Computed values

Compound, Case, Functional, Remark, Q_Bader of C (ground state) [e], "Bader charge on C in the core-hole state, including the charge of the hole [e]", "ΔN_Bader of the adsorbate (core-hole state minus ground state, overestimates charge transfer)"
a-HfO₂ (6.7 F/nm²), "C atom (bonded to 3 H and Ga; C-Ga 1.99 Å) of intact adsorbed GaMe3, adsorbate coverage of 0.84 per nm²", r²SCAN on r²SCAN+rVV10 geometries, "one small patch, and a learned potential made the glass; the surface is metastable, as it has a lower form", -0.42, -1.25, 0.12